First-principles data

formula & system & method & remark & result \\
\hline
Te-substituted 3C-SiC (F-43m, 1.56% of the Si sublattice, dopant concentration 7.6×10²⁰ cm⁻³) & periodic charge-neutral doping, pristine r2SCAN lattice constants & r²SCAN & the same calculation in HSE06 missed its lab check & change in the electron optical mass on including SOC (rigid bands of the undoped host filled with as many electrons) 0.0 % \\
SiGe (F-43m) at a substitutional In doping level of 2.2×10²⁰ cm⁻³ (Si-site dopant fraction x = 0.926%) & ordered alloy, neutral dopants in a periodic supercell, undoped r2SCAN lattice parameters & r²SCAN & the same calculation in HSE06 missed its lab check & SOC correction to m*_opt for the undoped host with rigid bands filled to the same hole density 18 % \\
silicon (space group Fd-3m) substitutionally doped with tellurium to 9.2×10²⁰ atoms/cm³ (1.85 atomic percent) & periodic charge-neutral doping, pristine r2SCAN lattice constants & r²SCAN & the same calculation in HSE06 missed its lab check & change in the electron optical mass on including SOC (rigid bands of the undoped host filled with as many electrons) 0.0 % \\
2H-MoTe2 (P63/mmc) with Nb on 12.5% of the Mo sites (1.6×10²¹ cm⁻³) & bulk layered crystal, periodic array of neutral dopants, at the undoped r2SCAN+rVV10 lattice & r²SCAN on r²SCAN+rVV10 geometries & the same calculation in HSE06 missed its lab check & SOC correction to m*_opt for the undoped host with rigid bands filled to the same hole density 11 % \\
GaAs (F-43m) at a substitutional Si doping level of 3.4×10²⁰ cm⁻³ (Ga-site dopant fraction x = 1.56%) & periodic charge-neutral doping, pristine r2SCAN lattice constants & r²SCAN & the same calculation in HSE06 missed its lab check & change in the electron optical mass on including SOC (rigid bands of the undoped host filled with as many electrons) 1 % \\
beta-Ga₂O₃ (C2/m) containing 1.6×10²¹ chlorine atoms per cubic centimeter in place of 2.78% of its oxygen atoms & periodic array of neutral dopants, site beside 3 Ga (1 of them tetrahedral), at the undoped r2SCAN lattice, site symmetry m & r²SCAN & the same calculation in HSE06 missed its lab check & change in the electron optical mass on including SOC (rigid bands of the undoped host filled with as many electrons) 0.0 % \\
SiGe (F-43m) with 6.25% of the Ge atoms replaced by Al (1.5×10²¹ cm⁻³) & ordered alloy, neutral dopants in a periodic supercell, undoped r2SCAN lattice parameters & r²SCAN & the same calculation in HSE06 missed its lab check & SOC correction to m*_opt for the undoped host with rigid bands filled to the same hole density 5 % \\
P-4m2 Si₃Ge with 2.5×10²⁰ B atoms/cm³ occupying 2.08% of the Ge positions & ordered alloy, neutral dopants in a periodic supercell, undoped r2SCAN lattice parameters & r²SCAN & the same calculation in HSE06 missed its lab check & SOC correction to m*_opt for the undoped host with rigid bands filled to the same hole density 11 % \\
beta-Ga₂O₃ (C2/m) containing 1.6×10²¹ tungsten atoms per cubic centimeter in place of 4.17% of its gallium atoms & periodic array of neutral dopants, site beside 6 O, at the undoped r2SCAN lattice, site symmetry m & r²SCAN & the same calculation in HSE06 missed its lab check; dopant states pin the Fermi level, so the carrier count is an estimate & change in the electron optical mass on including SOC (rigid bands of the undoped host filled with as many electrons) 0.0 % \\
SiGe (F-43m) at a substitutional B doping level of 7.3×10²⁰ cm⁻³ (Si-site dopant fraction x = 3.12%) & ordered alloy, neutral dopants in a periodic supercell, undoped r2SCAN lattice parameters & r²SCAN & the same calculation in HSE06 missed its lab check & SOC correction to m*_opt for the undoped host with rigid bands filled to the same hole density 8 % \\
Mo-site-doped 2H-MoSe₂ (P63/mmc) with an atomic ratio Nb/(Mo + Nb) of 4.17% (6.7×10²⁰ cm⁻³) & bulk layered material, neutral dopants in a periodic supercell, r2SCAN+rVV10 lattice constants of the pristine host & r²SCAN on r²SCAN+rVV10 geometries & the same calculation in HSE06 missed its lab check & SOC correction to m*_opt for the undoped host with rigid bands filled to the same hole density 0.0 % \\
Si (Fd-3m) with In on 0.463% of the Si sites (2.3×10²⁰ cm⁻³) & periodic array of neutral dopants, at the undoped r2SCAN lattice & r²SCAN & the same calculation in HSE06 missed its lab check & SOC correction to m*_opt for the undoped host with rigid bands filled to the same hole density 5 % \\
InP (F-43m) with 6.25% of the In atoms replaced by Si (1.2×10²¹ cm⁻³) & ordered array of charge-neutral dopants, undoped lattice constants from r2SCAN+rVV10 & r²SCAN & the same calculation in HSE06 missed its lab check & change in the electron optical mass on including SOC (rigid bands of the undoped host filled with as many electrons) 0.0 % \\
beta-Ga₂O₃ (C2/m) containing 3.2×10²¹ silicon atoms per cubic centimeter in place of 8.33% of its gallium atoms & periodic array of neutral dopants, site beside 4 O, at the undoped r2SCAN lattice & r²SCAN & the same calculation in HSE06 missed its lab check & change in the electron optical mass on including SOC (rigid bands of the undoped host filled with as many electrons) 0.0 % \\
InP (F-43m) with Si on 1.56% of the P sites (3.1×10²⁰ cm⁻³) & periodic array of neutral dopants, at the undoped r2SCAN+rVV10 lattice & r²SCAN & the same calculation in HSE06 missed its lab check & SOC correction to m*_opt for the undoped host with rigid bands filled to the same hole density 14 % \\
SnO₂ (P42/mnm) heavily doped with Cl to 1.7×10²¹ cm⁻³ (3.12% substitution of O) & periodic array of neutral dopants, at the undoped r2SCAN lattice, site symmetry mm2 & r²SCAN & the same calculation in HSE06 missed its lab check; another form is close in energy, and other methods may prefer it & change in the electron optical mass on including SOC (rigid bands of the undoped host filled with as many electrons) 0.0 % \\